DFT results

Task: estimate the optB88-vdW//rev-vdW-DF2 result for Al(CH₂CHCH₂)(ads) → Al(ads) + CH₂CHCH₂(ads) on Ni₂Al₃(101̄1), Al termination (remark: the same calculation in rev-vdW-DF2 missed its lab check).
Answer: barrier height from the adsorbed reactant to the transition state 0.59 eV

Task: estimate the r2SCAN+rVV10//rev-vdW-DF2 result for the Rh(111) surface step CH₃CH₂OH(a) → CH₃CHOH(a) + H(a) (1.9 MeCp/nm² preadsorbed) (slab area 1.57 × 10⁻¹⁴ cm² per cell) (remark: the same calculation in rev-vdW-DF2 missed its lab check on clean surfaces' barriers; the slab's lower magnetic state isn't used).
Answer: barrier height from the adsorbed reactant to the transition state 0.68 eV and reverse activation barrier from the separately adsorbed products 0.87 eV

Q: What does rev-vdW-DF2 give for dissociation of adsorbed Ir(hfac)(CO)₂ into adsorbed Ir(CF₃C(O)CC(CF₃)O)(CO)₂ and adsorbed H on Ir(111) carrying 11.2 preadsorbed Al atoms per nm² (1.61 nm² cell, hfac: hexafluoroacetylacetonate) (remark: this method missed its lab check on clean surfaces' barriers; the surface itself rearranges; it may split as it lands; the layer rearranges into a higher form than its reference, and a lower one may exist; the search may have missed a lower arrangement of the layer; only an estimate, as no saddle converged; further bonds break past the saddle)?
A: The barrier height from the adsorbed reactant to the transition state is 2.37 eV.

Q: What does r2SCAN+rVV10//rev-vdW-DF2 give for the reaction Al(N(CH3)2)3* → Al(N(CH3)2)2* + N(CH3)2* on Al-terminated RuAl(100) precovered with 3.1 N(CH3)2 per nm² (1.61 nm² cell) (remark: the same calculation in rev-vdW-DF2 missed its lab check on clean surfaces' barriers; the layer rearranges into a higher form than its reference, and a lower one may exist; the search may have missed a lower arrangement of the layer)?
A: The barrier height from the adsorbed reactant to the transition state is 0.97 eV and the change in transition-state energy from the clean surface, with both energies relative to the gas is 0.53 eV.

Task: estimate the optB88-vdW//rev-vdW-DF2 result for the reaction AlH2(dmap)* → AlH(dmap)* + H* on Al-terminated NiAl(100) (dmap: 1-dimethylamino-2-propoxide) (remark: the same calculation in rev-vdW-DF2 missed its lab check).
Answer: barrier height from the adsorbed reactant to the transition state 0.54 eV and transition-state energy relative to the gas-phase reactant -2.75 eV

Task: estimate the r2SCAN+rVV10//rev-vdW-DF2 result for the reaction Al(N(CH3)2)I2* → Al(N(CH3)2)I* + I* on Al/Cu-terminated η2-CuAl(001) (axes b < c < a) (remark: the same calculation in rev-vdW-DF2 missed its lab check).
Answer: barrier height from the adsorbed reactant to the transition state 0.38 eV and transition-state energy relative to the gas-phase reactant -2.60 eV

Task: estimate the rev-vdW-DF2 result for Mo((CH₃)₃CN)2Cl₂(ads) → Mo((CH₃)₃CN)Cl₂(ads) + (CH₃)₃CN(ads) on the Mo(110) surface precovered with 11.4 Si atoms per nm² (slab area 1.75 × 10⁻¹⁴ cm² per cell) (remark: this method missed its lab check on clean surfaces' barriers; the surface itself rearranges; an adsorbed state may be short-lived; the barrier may be too high, as the path starts above the reactants' lowest state).
Answer: barrier height from the adsorbed reactant to the transition state 0.88 eV

Task: estimate the rev-vdW-DF2 result for the reaction SiCH3* → CH3* + Si* on Si-terminated IrSi(011) (axes b < a < c) precovered with 12.7 Si per nm² (1.57 nm² cell) (remark: this method missed its lab check on clean surfaces' barriers; the surface itself rearranges).
Answer: barrier height from the adsorbed reactant to the transition state 1.58 eV and reverse activation barrier from the separately adsorbed products 1.83 eV

Task: estimate the optB88-vdW//rev-vdW-DF2 result for I elimination from adsorbed AlI₃ to adsorbed AlI₂ on Al-terminated Al₃Ti(110) already carrying 6.4 I/nm² (slab area 1.4 × 10⁻¹⁴ cm² per cell) (remark: the same calculation in rev-vdW-DF2 missed its lab check on clean surfaces' barriers; the layer rearranges into a higher form than its reference, and a lower one may exist; an adsorbed state may be short-lived; it may split as it lands; the layer has a lower arrangement that the search missed; the surface itself rearranges; only an estimate, as no saddle converged; the reactant is unbound in this method, so this means little).
Answer: barrier height from the adsorbed reactant to the transition state 0.51 eV

Q: What does optB88-vdW//rev-vdW-DF2 give for the reaction Ta((CH3)3CN)(N(CH3)2)3* → Ta(CH3C(CH2)(CH3)N)(N(CH3)2)3* + H* on N-terminated ε-TaN(10-11) (remark: the same calculation in rev-vdW-DF2 missed its lab check)?
A: The barrier height from the adsorbed reactant to the transition state is 0.52 eV and the transition-state energy relative to the gas-phase reactant is -3.79 eV.

Q: What does rev-vdW-DF2 give for the reaction CH3NH* → CH2NH* + H* on Pt(111) (remark: this method missed its lab check)?
A: The barrier height from the adsorbed reactant to the transition state is 0.62 eV.

Q: What does r2SCAN+rVV10//rev-vdW-DF2 give for HCOOH(ads) → HCOO(ads) + H(ads) on Ru(101̄5) with 1.2 nm⁻² of preadsorbed 2,4-dimethylpentadienyl (1.69 nm² cell, dmpd: 2,4-dimethylpentadienyl) (remark: the same calculation in rev-vdW-DF2 missed its lab check on clean surfaces' barriers)?
A: The barrier height from the adsorbed reactant to the transition state is 0.42 eV and the reverse activation barrier from the separately adsorbed products is 1.73 eV.

Task: estimate the r2SCAN+rVV10//rev-vdW-DF2 result for the reaction CoCp(CO)2* → Co(CO)2* + (Cp)* on Si-terminated CoSi2(111) precovered with 2.0 (Cp) per nm² (slab area 1.49 × 10⁻¹⁴ cm² per cell) (remark: the same calculation in rev-vdW-DF2 missed its lab check on clean surfaces' barriers; the layer rearranges into a higher form than its reference, and a lower one may exist; the search may have missed a lower arrangement of the layer; DFT didn't follow the whole path).
Answer: barrier height from the adsorbed reactant to the transition state 1.69 eV

Q: What does rev-vdW-DF2 give for the reaction SiH3Cl* → SiH2Cl* + H* on Ni/Si-terminated NiSi(111) precovered with 1.9 acac per nm² (1.54 nm² cell, acac: acetylacetonate) (remark: this method missed its lab check on clean surfaces' barriers; getting through the layer probably has a higher barrier)?
A: The barrier height from the adsorbed reactant to the transition state is 0.08 eV, the reverse activation barrier from the separately adsorbed products is 1.00 eV and the transition-state energy relative to the gas-phase reactant is -0.38 eV.

Task: estimate the rev-vdW-DF2 result for the reaction SiH2Cl2* → SiH2Cl* + Cl* on Si-terminated NiSi2(111) precovered with 1.7 PF3 per nm² (1.15 nm² cell) (remark: this method missed its lab check on clean surfaces' barriers; an adsorbed state may be short-lived; only an estimate, as no saddle converged).
Answer: barrier height from the adsorbed reactant to the transition state 0.50 eV and reverse activation barrier from the separately adsorbed products 1.53 eV

Q: What does optB88-vdW//rev-vdW-DF2 give for the reaction SiHCl3* → SiHCl2* + Cl* on Si-terminated PtSi(011) (axes b < a < c) precovered with 3.8 PF3 per nm² (1.58 nm² cell) (remark: the same calculation in rev-vdW-DF2 missed its lab check on clean surfaces' barriers; the layer has a lower arrangement that the search missed; the barrier may be too high, as the path starts above the reactants' lowest state; the layer rearranges into a higher form than its reference, and a lower one may exist; the saddle is mainly another motion than the bond's breaking)?
A: The barrier height from the adsorbed reactant to the transition state is 0.83 eV and the transition-state energy relative to the gas-phase reactant is 0.16 eV.

Task: estimate the rev-vdW-DF2 result for the reaction Al(N(CH3)2)(C2H5)* → Al(N(CH3)2)* + C2H5* on Al-terminated D023-ZrAl3(110) (remark: this method missed its lab check).
Answer: barrier height from the adsorbed reactant to the transition state 0.75 eV

Task: estimate the r2SCAN+rVV10//rev-vdW-DF2 result for SiCl₃* dissociation to SiCl₂* + Cl* on the Ti₅Si₃(0001) surface exposing both Si and Ti (remark: the same calculation in rev-vdW-DF2 missed its lab check; run without spin, with rev-vdW-DF2's change with spin added; the program warned about an electronic state; the barrier may be too low, as DFT didn't follow the whole path).
Answer: barrier height from the adsorbed reactant to the transition state 0.80 eV

Task: estimate the optB88-vdW//rev-vdW-DF2 result for the reaction Ni(C2H5)Cl* → Ni(C2H4)Cl* + H* on Ni(111) (remark: the same calculation in rev-vdW-DF2 missed its lab check).
Answer: barrier height from the adsorbed reactant to the transition state 0.66 eV

Q: What does rev-vdW-DF2 give for the reaction cyclo[CH(SiCl2)CHCHCHCH]* → cyclo[CH(SiCl)CHCHCHCH]* + Cl* on Si-terminated C49-TiSi2(021) (axes a < c < b) (remark: this method missed its lab check)?
A: The barrier height from the adsorbed reactant to the transition state is 0.26 eV.

Task: estimate the rev-vdW-DF2 result for the reaction SiN(CH3)2* → N(CH3)2* + Si* on Ru/Si-terminated CsCl-type RuSi(110) precovered with 14.4 Si per nm² (slab area 0.97 × 10⁻¹⁴ cm² per cell) (remark: this method missed its lab check on clean surfaces' barriers; the surface itself rearranges).
Answer: barrier height from the adsorbed reactant to the transition state 0.80 eV and change in transition-state energy from the clean surface, with both energies relative to the gas 0.34 eV

Q: What does RPBE//rev-vdW-DF2 give for CHCHCCHCH(ads) → CHCHCCHC(ads) + H(ads) on HfSi(210) (Si termination, b < c < a setting)?
A: The barrier height from the adsorbed reactant to the transition state is 1.05 eV.

Task: estimate the optB88-vdW//rev-vdW-DF2 result for dissociation of adsorbed CH₃C(CH)CH₃ into adsorbed CH₃CCH₃ and CH on the (110) surface of tetragonal MoSi₂, Mo/Si-terminated (remark: the same calculation in rev-vdW-DF2 missed its lab check; the barrier may be too low, as DFT didn't follow the whole path).
Answer: barrier height from the adsorbed reactant to the transition state 0.64 eV

Q: What does RPBE//rev-vdW-DF2 give for COH(ads) → OH(ads) + C(ads) on the mixed Al/Cu-terminated θ-CuAl₂(101) surface?
A: The barrier height from the adsorbed reactant to the transition state is 0.14 eV.